Computed values

Formula & Symmetry & Method & Mass per unit volume [g/cm3] & Energy above the convex hull of competing phases [meV per atom] & E$_{coh}$ [eV atom⁻¹] & N(E$_F$) [per eV per atom] \\
\hline
trigonal Ti$_2$NS$_2$ & P-3m1 & DFT (r2SCAN) & 3.78 & 81 & 5.61 & 0.28 \\
monoclinic RuZrTe$_4$ & P2$_1$/m & DFT (r2SCAN) & 6.88 & 129 & 4.11 & 0.73 \\